{"formula": "scheelite-type BaWO4", "xc": "r2SCAN", "Fröhlich binding energy for holes [meV]": 304, "large-polaron binding energy for electrons [meV]": 215}
{"formula": "CuAu-ordered GaSb0.5As0.5", "sg": "P-4m2, tetragonal", "xc": "r2SCAN", "Fröhlich binding energy for holes [meV]": 2, "large-polaron binding energy for electrons [meV]": 1}